- Zn2Pb2SrBaN4 [Amm2]: revTPSS harmonic mean of the directional hole effective masses 0.264 m₀
- 1T-SnSe2, biaxially strained by -0.75% in the (10-10) plane: rev-vdW-DF2 (remark: doubtful: the gap is so narrow that the bands may be inverted) harmonic mean of the directional hole effective masses 0.551 m₀
- V2CaO6 [C2/m], -1.5% [010] uniaxial strain, lateral dimensions fixed: MS0 harmonic mean of the directional hole effective masses 3.539 m₀
- C6H6N2O4S [Cc], +2.25% shear strain between [001] and [010]: GLLB-SC (remark: doubtful) harmonic mean of the directional hole effective masses 3.248 m₀
- C9H3BCl4F2N2 [P-1], P = 3 GPa: r2SCAN+D3(BJ) harmonic mean of the directional hole effective masses 1.946 m₀
- C6H8N2O2 [P21/c], at 8 GPa: r2SCAN+rVV10 harmonic mean of the directional hole effective masses 1.702 m₀
- Cd2Li2KRbTe4 [C222]: r2SCAN (remark: doubtful) harmonic mean of the directional hole effective masses 0.529 m₀
- AgLiC2 [P-6m2], (0001)-plane biaxial strain: +3%, cell clamped out of plane: MN15-L harmonic mean of the directional hole effective masses 1.404 m₀
- CAl4I6O [R3m]: r2SCAN+D3(BJ) harmonic mean of the directional hole effective masses 0.888 m₀
- PbSrO3 [Imma]: r2SCAN (remark: doubtful) harmonic mean of the directional hole effective masses 0.735 m₀
- PdRb2H6 [Fm-3m], biaxially strained by -1% in the (001) plane: mBJ (remark: doubtful) harmonic mean of the directional hole effective masses 4.227 m₀
- dolomite-type MgCdC2O6 [R-3]: HISS (remark: doubtful) harmonic mean of the directional hole effective masses 2.598 m₀